HF-covered tetragonal SrTiO3(001), TiO2-terminated, at 9.9 HF per nm², starting from the bare surface, simulation cell with a 1.21 nm² cross-section parallel to the surface by rev-vdW-DF2//r2SCAN+rVV10 (remark: a rebuilt layer, which a real surface needn't reach) => shift of the vacuum level from the unmodified surface, relative to the potential deep in the slab 0.77 eV
4H-SiC(11-20), clean before adsorbing 0.9 O nm⁻², simulation cell with a 1.07 nm² cross-section parallel to the surface by rev-vdW-DF2//r2SCAN+rVV10 (remark: a rebuilt layer, which a real surface needn't reach; r2SCAN+rVV10 missed its lab check on level shifts; this coverage is unstable against its neighbours, or a lower structure was missed) => shift of the vacuum level from the unmodified surface, relative to the potential deep in the slab -0.08 eV
initially clean α-Al2O3(1-102) surface after adsorption of 8.2 HBr molecules per nm², simulation cell with a 1.22 nm² cross-section parallel to the surface by r2SCAN+rVV10 (remark: a rebuilt layer, which a real surface needn't reach) => shift of the vacuum level from the unmodified surface, relative to the potential deep in the slab 2.83 eV
bare 2×2-reconstructed Si(111) containing adatoms and rest atoms, following bromine adsorption to 5.2 × 10¹⁴ cm⁻², simulation cell with a 1.53 nm² cross-section parallel to the surface by rev-vdW-DF2//r2SCAN+rVV10 (remark: a rebuilt layer, which a real surface needn't reach; r2SCAN+rVV10 missed its lab check on level shifts) => shift of the vacuum level from the unmodified surface, relative to the potential deep in the slab 0.46 eV